Computed values

At the r2SCAN level, the Sc-Zr-Ru compound ScZr2Ru (space group P4mm) shows an imaginary part of the interband dielectric function at 0.5 eV of 42, an imaginary part of the interband dielectric function at 0.75 eV of 75, an imaginary part of the interband dielectric function at 1 eV of 51, an imaginary part of the interband dielectric function at 1.25 eV of 39, an imaginary part of the interband dielectric function at 1.5 eV of 30 and an imaginary part of the interband dielectric function at 2 eV of 17.